formula; system; functional; remark; shortest Si–Ni bond length [angstrom]; max. Si-Ni bond distance [angstrom]; bond length d(Si-Si) [angstrom]; substrate–adsorbate bond distance d(Si–Ti) [angstrom]
clean NiSi(010) surface (indexed in Pnma with b as the shortest axis); "surface Si atom (bonded to 4 Ni and Si, and to Ti of the adsorbate; 0.2 Å above the adsorbate-free surface's top heavy atom) beside intact adsorbed TiCl4, areal coverage of 0.89 per square nanometer"; r2SCAN+rVV10; "the thin slab distorts; the surface is metastable, as it has a lower form; may be in another magnetic state; at best metastable, as a reacted form is lower"; 2.28; 2.49; 2.48; 2.58